Formula; Symmetry; System; Method; Net spin on the atom (in its Voronoi cell) [electrons]
ordered Hf0.5Zr0.5O2; Pc, #7; N-for-O substitution adjacent to a W-for-Hf substitution, polar orthorhombic phase, Hf and Zr in alternate (001) planes, charge -1, spin 1, on the O site with 2 Hf and 2 Zr at a mean 2.19 Å, about C1 symmetry, nucleus: Zr with 7 O at 2.04 to 2.25 Å, 3.44 Å from the atom with the most spin; PBEsol on HSE06 geometries; 0.011